At the PBEsol level, a neutral Al monovacancy (site 2 of 2) in β-aluminium trifluoride (24-atom cell) shows a net spin moment of the cell of 3.001 μB and a largest spin moment on one atom of 0.452 μB.